Calculated properties

Crystal  Space group  Theory  Result
Zr4PtPd3Ge4  Pm  PET-OMat-S (machine-learned potential)  GH 71.66 GPa; VRH Young's modulus 185.4 GPa; Γ-point frequency of the computational cell's topmost phonon branch 244.0 cm⁻¹
HfSnS2Se2  P2/m, monoclinic  PET-OMat-S+D3(BJ) (machine-learned potential)  GH 22.00 GPa; VRH Young's modulus 55.24 GPa; Hill-averaged Poisson ratio 0.256
Cd2ZnHgSSe3  Pm  DFT (PBEsol)  GH 17.30 GPa; VRH Young's modulus 47.07 GPa; Γ-point frequency of the computational cell's topmost phonon branch 291.4 cm⁻¹; alloy formation enthalpy from the Pm parent compounds Cd2Hg2SSe3 and Cd2Zn2SSe3 -3.481 meV/atom; Hill-averaged Poisson ratio 0.361; polycrystalline P-wave velocity 3.615 km/s
CdZn3Se2STe  Cmm2  Stillinger-Weber (force field)  GH 32.77 GPa; VRH Young's modulus 85.54 GPa; Γ-point frequency of the computational cell's topmost phonon branch 416.7 cm⁻¹; alloy formation enthalpy from the Pmm2 parent compounds CdZn3Se3Te and CdZn3S3Te 0.377 meV/atom
InGaAl2O6 (indium gallium aluminum oxide)  R3, rhombohedral  MACE-MPA-0 (machine-learned potential)  GH 98.39 GPa; VRH Young's modulus 252.1 GPa; Γ-point frequency of the computational cell's topmost phonon branch 671.5 cm⁻¹; alloy formation enthalpy from the R3c parent compounds InAlO3 and GaAlO3 15.21 meV/atom; Hill-averaged Poisson ratio 0.281; polycrystalline P-wave velocity 7.618 km/s
ordered Mg0.25Zn0.75F2  Immm, orthorhombic  PET-MAD-S 1.6+D3(BJ) (machine-learned potential)  GH 45.10 GPa; VRH Young's modulus 119.4 GPa; Γ-point frequency of the computational cell's topmost phonon branch 530.1 cm⁻¹; alloy formation enthalpy from the P42/mnm parent compounds ZnF2 and MgF2 3.620 meV/atom
ScIn2Ga3Al6P12  P1, triclinic  PET-OMat-S (machine-learned potential)  GH 36.34 GPa; VRH Young's modulus 93.50 GPa; Γ-point frequency of the computational cell's topmost phonon branch 427.7 cm⁻¹; alloy formation enthalpy from the Pm parent compounds InGaAl2P4 and ScGaAl2P4 0.184 meV/atom
TaNb3V2N6 (tantalum niobium vanadium nitride)  P3m1, trigonal  MACE-MPA-0 (machine-learned potential)  GH 131.4 GPa; VRH Young's modulus 348.1 GPa; elastic tensor component C11 554.0 GPa; elastic tensor component C12 222.2 GPa; elastic tensor component C13 193.2 GPa; elastic tensor component C33 653.1 GPa
Ru2GeSi  P21  DFT (PBEsol)  GH 99.02 GPa; VRH Young's modulus 257.1 GPa; Hill-averaged Poisson ratio 0.298; polycrystalline P-wave velocity 6.083 km/s; polycrystalline shear wave velocity 3.263 km/s
ZnSiN2  P3m1, trigonal  PET-MAD-S 1.6 (machine-learned potential)  GH 103.9 GPa; VRH Young's modulus 262.3 GPa; elastic tensor component C11 335.0 GPa; elastic tensor component C12 122.2 GPa; elastic tensor component C13 85.27 GPa; elastic tensor component C33 403.2 GPa
Mn3Au3Sn2 intermetallic  Amm2, orthorhombic  MACE-MPA-0 (machine-learned potential)  GH 13.94 GPa; VRH Young's modulus 39.32 GPa; Γ-point frequency of the computational cell's topmost phonon branch 171.1 cm⁻¹; Hill-averaged Poisson ratio 0.411; polycrystalline P-wave velocity 2.839 km/s; polycrystalline shear wave velocity 1.105 km/s
FeCoPtNi intermetallic  P4mm, tetragonal  PET-OMat-S (machine-learned potential)  GH 93.66 GPa; VRH Young's modulus 240.7 GPa; elastic tensor component C11 362.5 GPa; elastic tensor component C12 70.32 GPa; elastic tensor component C13 139.7 GPa; elastic tensor component C33 256.2 GPa
ordered Bi2Se2.5S0.5  Pm, monoclinic  SevenNet-l3i5+D3(BJ) (machine-learned potential)  GH 15.10 GPa; VRH Young's modulus 39.02 GPa; alloy formation enthalpy from the R-3m parent compounds Bi2Se3 and Bi2S3 6.557 meV/atom
Cd3CoSe2S2  Amm2, orthorhombic  PET-OMat-S (machine-learned potential)  GH 17.61 GPa; VRH Young's modulus 47.37 GPa; Γ-point frequency of the computational cell's topmost phonon branch 274.6 cm⁻¹; alloy formation enthalpy from the Amm2 parent compounds Cd3CoS4 and Cd3CoSe4 4.205 meV/atom; Hill-averaged Poisson ratio 0.345; polycrystalline P-wave velocity 3.866 km/s
Ga2S3 (gallium sulfide)  R-3c, rhombohedral  DFT (r2SCAN)  GH 32.88 GPa; VRH Young's modulus 88.65 GPa; elastic tensor component C11 160.3 GPa; elastic tensor component C12 86.91 GPa; elastic tensor component C13 53.35 GPa; elastic tensor component C33 169.8 GPa
ordered W0.5Mo0.5N  P3m1, trigonal  PET-MAD-S 1.6 (machine-learned potential)  GH 65.13 GPa; VRH Young's modulus 179.3 GPa; elastic tensor component C11 311.9 GPa; elastic tensor component C12 124.5 GPa; elastic tensor component C13 258.8 GPa; elastic tensor component C33 544.0 GPa